crystal  case  theory  remark  result
Si(100)-(2×1) with Cl-Si-Si-Cl surface dimers (one Cl per dimer atom)  reaction Ru(tmm)(CO)3 → Ru(tmm)(CO)2* + CO (Ru(tmm)(CO)3 = tricarbonyl(trimethylenemethane)ruthenium), cell footprint 1.18 nm², gas pressure set to 10 Pa  transition-state theory on HSE06-D3(BJ)//r²SCAN+rVV10  r2SCAN+rVV10 missed its lab check on sticking probabilities  activation energy for reaction out of the adsorbed state from the Arrhenius equation at 250 °C 1.94 eV; log10 k_fwd (k_fwd in s⁻¹, adsorbed reactant) at 250 °C -4.8; log kb (base 10, backward reaction, s⁻¹) at 250 °C 6.7; log10 γ (γ = reaction probability per collision) at 250 °C -18.8
hydroxyl-covered (-111) face of monoclinic-phase HfO2 with 2.3 singly coordinated and 2.3 bridging OH species per nm²  reaction O-H* + Ru(tmm)(CO)3 → O-Ru(CO)3(tmm·H)* (Ru(tmm)(CO)3 = tricarbonyl(trimethylenemethane)ruthenium), 1.31 nm² supercell  ωB97M-V//r²SCAN+rVV10  not checked against measurements; includes a surface proton's move; the reference surface relaxed to a lower form; the surface rearranged as it relaxed  reaction energy from the separated reactants to the adsorbed products -0.56 eV
clean (0001) surface of cobalt  reaction HfCp2Me2 → C12H15Hf* + H* (by C-H scission; HfCp2Me2 = bis(cyclopentadienyl)dimethylhafnium), 0.84 nm² supercell  rev-vdW-DF2//r²SCAN+rVV10  r2SCAN+rVV10 missed its lab check on barriers; crowded by its periodic images  reaction barrier from the adsorbed state 0.17 eV; ETS relative to the separated reactants -0.84 eV
clean (110) surface of tungsten  MoO2Br2 adsorbed on a full inhibitor layer of bis(dimethylamino)dimethylsilane (bound by SiMe2(NMe2)2 → SiC4H12N* + C2H6N*; 1.3 per nm²), less one molecule per cell,, 1.48 nm² supercell  transition-state theory on r²SCAN+rVV10  not checked against measurements; with estimated vibrations  Arrhenius activation energy for molecular desorption (400 °C) 4.51 eV; log10 of the frequency factor for molecular desorption in s⁻¹ at 400 °C 19.1; log10(k_des/s⁻¹) for molecular desorption at 250 °C -24.4; log10(k_des/s⁻¹) for molecular desorption at 400 °C -14.7; log10(k_des/s⁻¹) for molecular desorption at 550 °C -8.5
OH-terminated amorphous Al2O3 (7.2 OH nm⁻²)  Mo(CO)6 adsorbed on a full inhibitor layer of butyltrihydroxysilane (bound by Si(nBu)(OH)3 + OH* → SiC4H11O3* + H2O; 3.6 per nm²), 1.11 nm² supercell  r²SCAN+rVV10  one patch of a glass that a learned potential made; the reference layer relaxed to a lower form; the slab has a lower form  minimum interatomic distance between O of the adsorbed molecule and H of the inhibitor layer 2.55 Å; precursor Mo height above the top non-hydrogen atom of the undisturbed layer 1.1 Å; q_Bader of the adsorbed molecule -0.02 e
clean (111) surface of copper  reaction [C4H9S]* + Co(CO)3(NO) → [C4H9S]Co(CO)2(NO)* + CO at a full inhibitor layer of butanethiol (bound by BuSH → C4H9S* + ½ H2; 6.1 per nm²), less one molecule per cell,, cell footprint 1.48 nm², gas pressure set to 10 Pa  transition-state theory on rev-vdW-DF2//r²SCAN+rVV10  not checked against measurements; the top may be a constrained point on the way into the layer; with estimated vibrations  activation energy for reaction out of the adsorbed state from the Arrhenius equation at 250 °C 1.42 eV; log10 k_fwd (k_fwd in s⁻¹, adsorbed reactant) at 250 °C -1.1; log kb (base 10, backward reaction, s⁻¹) at 250 °C 12.7; log10 γ (γ = reaction probability per collision) at 250 °C -15.0
amorphous MoO3 with 4.1 × 10¹⁴ OH/cm² (model of Mo native oxide)  bis(ethylcyclopentadienyl)ruthenium adsorbed on a full inhibitor layer of butanethiol (bound by BuSH + OH* → C4H9S* + H2O; 4.1 per nm²), less one molecule per cell,, 1.46 nm² supercell  r²SCAN+rVV10  one patch of a glass that a learned potential made  minimum interatomic distance between C of the adsorbed molecule and H of the inhibitor layer 2.53 Å; precursor Ru height above the top non-hydrogen atom of the undisturbed layer -1.4 Å; q_Bader of the adsorbed molecule 0.16 e
clean (0001) surface of ruthenium  reaction [C6H4FN]H* + Ru(EtCp)2 → [C6H4FN]Ru(EtCp)* + EtCpH (Ru(EtCp)2 = bis(ethylcyclopentadienyl)ruthenium) at a full inhibitor layer of FC6H4NH2 (bound by FC6H4NH2 → C6H5NF* + ½ H2; 2.5 per nm²), cell footprint 1.57 nm², gas pressure set to 10 Pa  transition-state theory on r²SCAN+rVV10  not checked against measurements; with estimated vibrations  log10 of the net rate per site in s⁻¹ at 150 °C, for this reaction in the absence of competing ones -22.3; log10 of the net rate per site in s⁻¹ at 250 °C, for this reaction in the absence of competing ones -18.3; log10 of the net rate per site in s⁻¹ at 350 °C, for this reaction in the absence of competing ones -15.6
OH-terminated amorphous InGaZnO4 (6.9 OH nm⁻²)  reaction HfCl4 → HfCl3* + Cl* at a full inhibitor layer of (dimethylamino)trimethylsilane (bound by SiMe3(NMe2) + H* → SiC3H9* + C2H7N; 3.4 per nm²), less one molecule per cell,, cell footprint 1.16 nm², gas pressure set to 10 Pa  transition-state theory on rev-vdW-DF2//r²SCAN+rVV10  not checked against measurements; from a constrained structure, not a true saddle; one patch of a glass that a learned potential made; the slab has a lower form; the top may be a constrained point on the way into the layer; with estimated vibrations  activation energy for reaction out of the adsorbed state from the Arrhenius equation at 250 °C 0.15 eV; log kb (base 10, backward reaction, s⁻¹) at 250 °C 0.3; log10 of forward reaction events per site per second at 250 °C, disregarding the reverse reaction 0.2
clean TiC(100) surface  reaction Ru(dmbd)(CO)3 → Ru(dmbd)(CO)2* + CO* (Ru(dmbd)(CO)3 = tricarbonyl(2,3-dimethylbutadiene)ruthenium), cell footprint 1.21 nm², gas pressure set to 10 Pa  transition-state theory on rev-vdW-DF2//r²SCAN+rVV10  this method missed its lab check on sticking probabilities  activation energy for reaction out of the adsorbed state from the Arrhenius equation at 250 °C 0.99 eV; log10 k_fwd (k_fwd in s⁻¹, adsorbed reactant) at 250 °C 4.7; log kb (base 10, backward reaction, s⁻¹) at 250 °C 1.8; log10 of forward reaction events per site per second at 250 °C, disregarding the reverse reaction 3.7
bare TiN(100)  reaction [C2H5S]* + Ru(tmm)(CO)3 → [C2H5S]Ru(tmm)(CO)2* + CO (Ru(tmm)(CO)3 = tricarbonyl(trimethylenemethane)ruthenium) at a full inhibitor layer of diethyl disulfide (bound by Et2S2 → 2 C2H5S*; 2.8 per nm²), 1.78 nm² cell  optB88-vdW//r²SCAN+rVV10  not checked against measurements; a higher saddle may lie on the way; from a constrained structure, not a true saddle  ETS relative to the separated reactants 1.97 eV
OH-terminated amorphous SiO2 (4.1 OH nm⁻²)  reaction C6H15Si* + H2O → C6H16OSi + H* at a full inhibitor layer of butyl(dimethylamino)dimethylsilane (bound by SiMe2(nBu)(NMe2) + H* → SiC6H15* + C2H7N; 2.1 per nm²), 1.45 nm² supercell  optB88-vdW//r²SCAN+rVV10  r2SCAN+rVV10 missed its lab check on layers' densities and losses; one patch of a glass that a learned potential made; the slab has a lower form  reaction energy from the separated reactants to the adsorbed products -0.25 eV; net reaction energy with reactants and products at infinite separation 1.13 eV; energy cost of desorbing the volatile by-product 1.38 eV
bare Mo(110) versus α-cristobalite SiO2(101) with 4.9 single silanols per nm²  initial uptake of bis(ethylbenzene)molybdenum with no inhibitor, partial pressure of the precursor: 10 Pa  transition-state theory on r²SCAN+rVV10 (no better than guessing on published processes)  this method missed its lab check on sticking probabilities; first steps on ideal surfaces, not a film's selectivity; the limits are for a further step that takes 1 s or no time; this approach missed its lab check on selectivity; uptake on Mo(110) may be too high; uptake on hydroxylated cristobalite may be too low  lower limit of log10 of the uptake rate on Mo(110) over that on hydroxylated cristobalite (150 °C) 10.8; lower limit of log10 of the uptake rate on Mo(110) over that on hydroxylated cristobalite (250 °C) 9.9; lower limit of log10 of the uptake rate on Mo(110) over that on hydroxylated cristobalite (350 °C) 9.3; upper limit of log10 of the uptake rate on Mo(110) over that on hydroxylated cristobalite (150 °C) 13.0; upper limit of log10 of the uptake rate on Mo(110) over that on hydroxylated cristobalite (250 °C) 14.2; upper limit of log10 of the uptake rate on Mo(110) over that on hydroxylated cristobalite (350 °C) 15.1
non-crystalline RuO2 skin on Ru(0001) carrying 3.8 OH groups per nm² (native oxide of ruthenium, modelled)  reaction O-H* + Mo(NtBu)2(NMe2)2 → O-Mo(NtBu)(NHtBu)(NMe2)2* (Mo(NtBu)2(NMe2)2 = bis(tert-butylimido)bis(dimethylamido)molybdenum), cell footprint 1.57 nm², gas pressure set to 10 Pa  transition-state theory on r²SCAN+rVV10  this method missed its lab check on sticking probabilities; a structure isn't fully relaxed; includes a change of the surface's moments; its electronic state is in doubt; one patch of a glass that a learned potential made; with estimated vibrations  log10(A / s⁻¹) for the reaction from the adsorbed state at 250 °C 12.8; log10 k_fwd (k_fwd in s⁻¹, adsorbed reactant) at 250 °C 2.0
clean NiAl(110) surface  reaction MoOCl4 → MoOCl3* + Cl*, 0.92 nm² supercell  r²SCAN+rVV10  -  Bader charge of the reacting Al atom at the transition state 1.84 e; Bader charge of the reacting Mo atom at the transition state 1.78 e; Bader charge of the reacting Cl atom at the transition state -0.75 e
bare Ir(111)  inhibitor layer of butanethiol (bound by BuSH → C4H9S* + ½ H2), 1.59 nm² cell  optB88-vdW//r²SCAN+rVV10  r2SCAN+rVV10 missed its lab check on layers' densities and losses  reaction energy per additional molecule on increasing the coverage from 0 to 0.6 nm⁻² -1.95 eV
hydroxylated monoclinic ZrO2(-111) with 4.5 bridging OH nm⁻²  reaction O-H* + MoO2(acac)2 → O-MoO(OH)(acac)2* (MoO2(acac)2 = bis(acetylacetonato)dioxomolybdenum), 1.33 nm² supercell  optB88-vdW//r²SCAN+rVV10  r2SCAN+rVV10 missed its lab check on barriers; crowded by its periodic images; includes a rearrangement of the surface  reaction barrier from the adsorbed state 1.35 eV
4H-SiC(0001) with 1 ML of H (one atop each surface Si)  (cyclopentadienyl)tris(dimethylamido)hafnium adsorbed, 0.98 nm² supercell  r²SCAN+rVV10  on the hexagonally stacked one of this polytype's two terraces  min. d(H···H) between adsorbate and surface 2.26 Å; q_Bader of the adsorbed molecule -0.01 e
Si0.5Ge0.5(100) whose mixed Si-Ge dimers bear OH on Si and H on Ge, on alternating sides of the row  reaction OH* + aniline → NHPh* + H2O, cell footprint 1.22 nm², gas pressure set to 10 Pa  transition-state theory on ωB97M-V//r²SCAN+rVV10  r2SCAN+rVV10 missed its lab check on sticking probabilities; a higher saddle may lie on the way; one random arrangement of the alloy  log kb (base 10, backward reaction, s⁻¹) at 250 °C -0.9
β-Si3N4(0001) covered with Cl (6.0 nm⁻²) and NH (6.0 nm⁻²)  tricarbonyl(trimethylenemethane)ruthenium adsorbed, 1.50 nm² supercell  r²SCAN+rVV10  -  μ_cell(after adsorption) − μ_cell(before adsorption), positive for the positive end outward 0.09 e Å; ΔZPE for adsorption 0.01 eV; entropy change upon adsorption within the harmonic approximation, T = 250 °C, p = 1 bar -169 J/(mol K)
clean (110) surface of molybdenum  reaction C3H10NSi* → CH3* + C2H7NSi* at a full inhibitor layer of hexamethyldisilazane (bound by SiMe3(NHSiMe3) → SiC3H10N* + SiC3H9*; 1.3 per nm²), 1.54 nm² supercell  transition-state theory on r²SCAN+rVV10  this method missed its lab check on layers' densities and losses; with estimated vibrations  Arrhenius activation energy of the forward reaction at 250 °C 0.78 eV; log10 A_fwd (pre-exponential in s⁻¹, T = 250 °C) 12.5; log10[k₊ (s⁻¹)] for the forward reaction at 250 °C 4.9; log10 of forward reaction events per site per second at 250 °C, disregarding the reverse reaction 4.9
native cobalt oxide, modelled as wurtzite CoO(0001) with 5.7 bridging OH/nm²  reaction O-H* + HfCp(NMe2)3 → O-Hf(NMe2)3* + CpH (HfCp(NMe2)3 = (cyclopentadienyl)tris(dimethylamido)hafnium), 1.40 nm² supercell  r²SCAN+rVV10  not checked against measurements  reaction energy from the separated reactants to the adsorbed products -1.91 eV; net reaction energy with reactants and products at infinite separation -1.45 eV; energy cost of desorbing the volatile by-product 0.47 eV
amorphous WO3 with 4.1 OH per nm² (a model of tungsten's native oxide)  reaction O-H* + HfCl4 → O-HfCl3* + HCl at a full inhibitor layer of 3-hexyne (bound by hexyne + H* → C6H11*; 2.7 per nm²), less one molecule per cell,, 1.46 nm² cell  rev-vdW-DF2//r²SCAN+rVV10  not checked against measurements; one patch of a glass that a learned potential made  ETS relative to the separated reactants -0.12 eV; reaction barrier from the adsorbed state 0.62 eV; change in transition-state energy due to the inhibitor (inhibited − uninhibited, most favorable site on each) 0.49 eV; net reaction energy with reactants and products at infinite separation 0.10 eV